compound	space group	case	method	remark	result
KLuO<sub>2</sub>	P6<sub>3</sub>/mmc	neutral hydrogen at an interstitial site, 32-atom cell	GGA-PBEsol	-	total magnetic moment per cell 0.938 μ_B; largest atomic spin magnetic moment 0.077 μ_B
Cd2ZnSe3	P3m1	Ga substituting for Cd (site 2 of 2), 1 in 8	MACE-MPA-0 (machine-learned potential)	-	substitution energy 0.45 eV
Rb<sub>4</sub>Hg<sub>2</sub>O (110) surface	C2/m	12.4 Å film	HSE	-	work function φ 1.85 eV
MoRu4Al3	I4/mmm	-	r²SCAN+SOC	-	DOS within ~0.4 eV of E<sub>F</sub> 0.431 states/eV per atom
RuAl6	Cmcm	Mg substituting for Ru, 1 in 4	GGA-PBEsol	-	DOS within ~0.4 eV of E<sub>F</sub> 0.382 states/eV per atom
Ni<sub>2</sub>SiO<sub>4</sub> (nickel(II) orthosilicate)	Fd-3m	iridium incorporated on the silicon sublattice, 1 in 4	GGA-PBEsol	doubtful: the moment doesn't fit the electron count, so bands are partly filled on this k-mesh	total magnetic moment per cell 12.19 μ_B; largest atomic spin magnetic moment 1.424 μ_B
Ti<sub>3</sub>Rh<sub>4</sub>Au (10-10) surface	R-3m	6.3 Å film	r²SCAN	-	work function φ 4.08 eV
Cu<sub>7</sub>GaSi<sub>2</sub> (100) surface	I4/mmm	5.9 Å film	MACE-MPA-0 (machine-learned potential)	doubtful: the cells may differ in a second way, such as a distortion that only some of them made, so their differences needn't come from the stated change	surface energy per unit area 1.08 J/m2
MnPd<sub>4</sub>Cu<sub>4</sub>	-	thin (110)-oriented layer, about 11 Å thick (on the ordered crystal's own axes), with Au for the outermost Cu	GGA-PBEsol	-	work function φ 5.15 eV
La<sub>2</sub>Au<sub>3</sub>ZnGa<sub>4</sub>	P-4m2	neutral lanthanum-on-gallium antisite defect (site 3 of 3), 30-atom cell	r²SCAN	-	average outward displacement of the defect's nearest neighbors 0.357 Å; max. displacement of host atoms 0.513 Å
ScIrGa	P-62m	-	vdW-DF-C09	-	DOS within ~0.2 eV of E<sub>F</sub> 0.662 states/eV per atom
BaPd2Sn2	P4/nmm	-	GGA-PBEsol	-	mean atomic volume 23.7 A^3/atom
HfTa<sub>5</sub>N<sub>6</sub>	P-3m1	tin incorporated on the hafnium sublattice, 1 in 4	HSE	-	DOS within ~0.4 eV of E<sub>F</sub> 0.233 states/eV per atom
Sr<sub>6</sub>GeN<sub>2</sub> (010) surface	C2/m	10.5 Å film	GGA-PBEsol	-	computed electronic band gap 0.00 eV
HfZr2Cr2N5	C2/m	-	r²SCAN	-	total magnetic moment per atom 0.55 μB/atom
FePd<sub>2</sub>O<sub>6</sub>	P-31m	freestanding sheet, 3 layers	r²SCAN	-	largest atomic spin magnetic moment 3.454 μ_B
ZnCd<sub>3</sub>Hg<sub>2</sub>S<sub>6</sub>	P1	-	r²SCAN	-	hole effective mass (harmonic mean over directions) 0.321 mₑ; isotropic shear modulus μ (Hill approximation) 18.31 GPa; Young's modulus (Voigt–Reuss–Hill average) 50.00 GPa; ΔE<sub>mix</sub> vs. Cmc21 Cd<sub>2</sub>HgS<sub>3</sub> and Cmc21 Zn<sub>2</sub>HgS<sub>3</sub> 4.034 meV atom⁻¹; isotropic Poisson ratio (VRH) 0.366; speed of sound (longitudinal, polycrystalline) 3.921 km s⁻¹
Y<sub>4</sub>IrIn	F-43m	cobalt incorporated on the iridium sublattice, 1 in 4	r²SCAN	-	a 13.65 Å; average nearest-neighbor distance at the 6-coordinate dopant site 2.784 Å; ΔV/V (per-atom volumes) -0.876 %
Ni<sub>2</sub>B (dinickel boride)	Pnma	neutral oxygen at an interstitial site, 24-atom cell	DFT-LDA	-	DOS within ~0.4 eV of E<sub>F</sub> 0.491 states/eV per atom
BaLa2Zn3	P4/mmm	neutral Zn vacancy (14-fold site), 24-atom cell, from the pure elements	r²SCAN+SOC	doubtful: it includes the strain energy of another functional's geometry	E<sub>form</sub> 1.19 eV
AuHgS	C2/m	-	DFT-LDA	doubtful	hole effective mass (harmonic mean over directions) 0.424 mₑ
Y<sub>7</sub>Pt<sub>2</sub>Se<sub>2</sub>	Imm2	neutral yttrium vacancy defect (next to 2 Pt and 2 Se), 33-atom cell, from the pure elements	HSE	doubtful: it includes the strain energy of another functional's geometry	E<sub>form</sub> 2.76 eV
BaI<sub>2</sub>O<sub>6</sub> (010) surface	C2/c	7.9 Å film	vdW-DF-cx	-	computed E<sub>g</sub>^dir 3.488 eV
ordered NbMo<sub>0.5</sub>W<sub>1.5</sub>CrN<sub>2</sub>	I4mm	-	GGA-PBEsol	-	DOS within ~0.4 eV of E<sub>F</sub> 0.499 states/eV per atom; spin polarisation near the Fermi level 21.91 %; largest atomic spin magnetic moment 1.866 μ_B; ΔE<sub>mix</sub> vs. P4mm NbMo<sub>2</sub>CrN<sub>2</sub> and P4mm NbW<sub>2</sub>CrN<sub>2</sub> -4.470 meV atom⁻¹